Simulation summary

- Nb6VPt in I4/mmm, (100) surface, 6.8 Å film: r²SCAN+SOC work function Φ 4.45 eV